r2SCAN predicts that an O atom (bonded to 1 In and 2 Ga; 3.18 Å from the defect) at an O vacancy holding one H (charge +1; as H on metal; the missing O was bonded to 4 In; nearest metals In at 2.1 Å, In at 2.2 Å, In at 2.3 Å, Ga at 3.3 Å and In at 3.6 Å) in In-Ga-O in the amorphous phase (In:Ga at. ratio 1:2) (remark: not checked against measurements; a learned potential made the glass; without the cell's charged background, about 0.2 eV higher per unit of positive charge; with the core hole its sign may differ) has an initial-state O 1s core-level binding energy shift relative to the O average in the defect-free film of 0.80 eV and a defect-induced initial-state shift in the O 1s binding energy of the same atom of 0.18 eV.